Computed values

Q: What does DFT (r2SCAN) give for an isolated 1.17 nm thick (001) slab of MoSi2 (I4/mmm, tetragonal) (atomic layers: 9, termination: Si on Mo (both surfaces), as-cut outer layer spacing: 1.29 Å, adsorbate: H (ordered, top surface), coverage: 9.7 atoms/nm², temperature: 300 K, current direction: [110]) (remark: not checked against measurements)?
A: The ballistic conductance per width (Fermi level shifted by -0.2 eV) is 5.38 G₀/nm, the ballistic conductance per width (Fermi level shifted by -0.1 eV) is 5.46 G₀/nm, the ballistic conductance per width (Fermi level shifted by +0.1 eV) is 5.33 G₀/nm and the ballistic conductance per width (Fermi level shifted by +0.2 eV) is 5.10 G₀/nm.